{"formula": "cubic Laves phase Al2Eu", "xc": "DFT-r2SCAN", "ρ [g/cc]": 5.26, "E_compound − E_competing phases [meV/atom]": -33, "E_coh [eV/atom]": 3.56, "electronic DOS g(E_F) [per eV per atom]": 0.75, "lab value": "density = 5.098 g/cm³ (X-ray density)"}
{"formula": "sodium orthoplumbate", "sg": "P-1", "xc": "DFT-r2SCAN", "E_form [eV/atom]": -1.43}
{"formula": "Re5Th3Si5", "sg": "Amm2", "xc": "DFT-r2SCAN", "E_form [eV/atom]": -0.55}
{"formula": "ZnGeN2", "sg": "I-42d", "xc": "HSEsol", "calculated smallest direct gap [eV]": 3.13, "ρ [g/cc]": 6.22, "E_compound − E_competing phases [meV/atom]": 8, "lab value": "ZnGeN2 (orthorhombic, Pna21): band gap = 3.3 eV (direct)"}
{"formula": "chromium(III) arsenate", "sg": "Cmmm", "xc": "r2SCAN+U", "average volume per atom [Å³ per atom]": 9.5}
{"formula": "ZnMoN2", "sg": "R3m", "xc": "DFT-r2SCAN", "ρ [g/cc]": 7.63, "E_compound − E_competing phases [meV/atom]": 26, "E_coh [eV/atom]": 4.58}
{"formula": "Ac2BaSi2O8", "sg": "R-3m", "xc": "DFT-HSE06", "calculated smallest direct gap [eV]": 5.92}
{"formula": "TcMnO3", "sg": "Pnma", "xc": "DFT-HSE06", "E_form [eV/atom]": -1.72}
{"formula": "Cu2SrAs4", "sg": "I4/mmm", "xc": "HSEsol", "calculated band gap E_g [eV]": 0.00}
{"formula": "thallium(I) chloride", "sg": "P63/mmc", "xc": "DFT-HSE06", "calculated smallest direct gap [eV]": 3.03, "lab value": "TlCl (CsCl structure, Pm-3m): smallest direct gap = 3.41 eV (4.2 K, X6+ to X6-)"}
{"formula": "ReMoB", "sg": "Ima2", "xc": "DFT-r2SCAN", "ρ [g/cc]": 13.76, "E_coh [eV/atom]": 6.76, "electronic DOS g(E_F) [per eV per atom]": 0.51}
{"formula": "Heusler SnPd2Gd", "xc": "DFT-r2SCAN", "net magnetic moment μ [Bohr magnetons per atom]": 0.00}
{"formula": "MnTlRbF5", "sg": "Pmmm", "xc": "r2SCAN+U", "average volume per atom [Å³ per atom]": 18.8}
{"formula": "Li4UO5", "sg": "I4/m", "xc": "DFT-PBEsol", "net magnetic moment μ [Bohr magnetons per atom]": 0.00}
{"formula": "La5Ni24Rh2Ir6", "sg": "P6/mmm", "xc": "DFT-r2SCAN", "average volume per atom [Å³ per atom]": 14.2}
{"formula": "ruthenium monoboride", "sg": "Cmcm", "xc": "DFT-r2SCAN", "net magnetic moment μ [Bohr magnetons per atom]": 0.00}
{"formula": "V2NbMnO6", "sg": "R3", "xc": "r2SCAN+rVV10", "average volume per atom [Å³ per atom]": 10.8}
{"formula": "lutetium(III) hydroxide", "sg": "R3c", "xc": "r2SCAN+D4", "net magnetic moment μ [Bohr magnetons per atom]": 0.00}
{"formula": "DyLa2LiS5", "sg": "Cmc21", "xc": "DFT-PBE", "ρ [g/cc]": 4.98}
{"formula": "Al3Li8Si5", "sg": "P-43m", "xc": "DFT-PBE", "calculated band gap E_g [eV]": 0.00}
{"formula": "sodium peroxide", "sg": "Immm", "xc": "DFT-r2SCAN", "ρ [g/cc]": 2.51, "E_compound − E_competing phases [meV/atom]": 10, "E_coh [eV/atom]": 3.15, "lab value": "Na2O2 (hexagonal, P-62m): density = 2.6 g/cm³"}
{"formula": "tetragonal tungsten(VI) oxide", "sg": "P4/nmm", "xc": "DFT-r2SCAN", "ρ [g/cc]": 6.90, "E_compound − E_competing phases [meV/atom]": 10, "E_coh [eV/atom]": 6.43, "lab value": "WO3 (P21/c): density = 7.16 g/cm³ (crystalline, approximate), cohesive energy = 2439.8 kJ/mol (standard enthalpy of atomisation at 298 K)"}
{"formula": "TiBe2O4(11-20)", "sg": "R-3", "xc": "DFT-r2SCAN", "E_surf [J/m^2]": 1.23}
{"formula": "Bi5PbIn4", "sg": "R3m", "xc": "DFT-r2SCAN", "average volume per atom [Å³ per atom]": 38.8}